Computed values

Crystal & System & Theory & Remark & Initial-state Zn 1s binding energy relative to the average for zinc in the defect-free film [eV] & Zn 1s binding energy shift in the initial-state approximation, relative to the same atom without the defect [eV] \\
\hline
am-InGaZnO4 & Zn atom (bonded to 4 O; 3.83 Å from the defect) at interstitial H (charge +1; as a hydroxyl; nearest metals Zn at 2.3 Å, Ga at 2.5 Å, Zn at 2.6 Å, Ga at 2.7 Å and Zn at 3.4 Å) & r2SCAN meta-GGA & not checked against measurements; a learned potential made the glass; without the cell's charged background, about 0.2 eV higher per unit of positive charge; with the core hole its sign may differ & -0.01 & 0.04 \\